crystal & symmetry & theory & remark & calculated band gap [eV] \\
\hline
Ho$_{2}$O$_{2}$Se & I4/mmm & DFT-HSE06 & 4f levels left out & 2.9 \\
SiSeS & P2$_{1}$/c & DFT-HSE06 & - & 3.7 \\